First-principles data

r2SCAN+rVV10 gives monoclinic CH8BeF4LiNO [No. 14] a highest phonon frequency of 3608 cm-1, a mean phonon frequency of 1055 cm-1, a Debye temperature of the mean phonon frequency of 2024 K, a widest phonon gap of 1359 cm-1, a zero point energy of 196.2 meV/atom and an isochoric specific heat at 298 K of 1.44 J/(g K).

r2SCAN predicts that lithium zinc germanate (Li$_2$ZnGeO$_4$) [Pc] has a highest phonon frequency of 814 cm-1, a highest longitudinal phonon frequency at gamma of 814 cm-1, a mean phonon frequency of 401 cm-1, a Debye temperature of the mean phonon frequency of 769 K, a widest phonon gap of 123 cm-1 and a zero point energy of 74.5 meV/atom.